crystal  symmetry  theory  calculated electronic band gap [eV]
ordered Zn₀.₅Cd₀.₅Ga₂O₄  F-43m, No. 216  rSCAN  2.61